Simulation summary

With PBE+U, we obtain for orthorhombic Ba₂SrTi₃O₉ (barium strontium titanium oxide) in Cmmm (pressure: 4 GPa) (remark: doubtful) a hole mass (harmonic mean over directions) of 1.093 m_e.
With LDA, we obtain for cubic YPb₂BiO₆ (yttrium lead bismuth oxide) in Fm3̄m (remark: doubtful) a hole mass (harmonic mean over directions) of 1.727 m_e.